Simulation summary

According to HSE06 hybrid DFT, the Zr_Ti defect in TiRuAl5 (P4/mmm) (1 of 4 replaced) has a ΔE_sub of -0.61 eV. According to r2SCAN meta-GGA, the Sc_Zr defect in HfZrCu2Sn4 (P4mm) (1 of 4 replaced) has a ΔE_sub of -0.12 eV.